formula; space group; theory; result
Zr2H3Se; P-3m1; DFT-PBEsol; V/N 13 Å³ per atom
BaI4Zn; P21/c, monoclinic; DFT-HSE06; calculated electronic band gap 4.0 eV
HfO4Sn; P2/c, monoclinic; Boltzmann equation in r2SCAN; "r2SCAN BTE coherent share of κ_lat at 300 K 1.91 %; κph anisotropy ratio (max/min, 300 K, r2SCAN-BTE) 1.44; lowest directional κL at 300 K (r2SCAN, phonon BTE) 12.66 W/m-K; r2SCAN BTE mode-averaged phonon linewidth normalized by frequency at 300 K 1.09 %; r²SCAN-calculated mean κph at 300 K 16.0 W/m-K"
TlSbSe2; C2/c; r2SCAN+rVV10; incompressibility 26 GPa